{"compound": "ordered Sn₀.₁Si₀.₉", "space_group": "#82", "system": "neutral Si self-interstitial, simulation box of 30 atoms", "method": "MS1", "remark": "doubtful: the moment doesn't fit the electron count, so bands are partly filled on this k-mesh", "total spin magnetic moment of the cell [Bohr magnetons]": 0.591, "largest on-site spin moment [Bohr magnetons]": 0.075}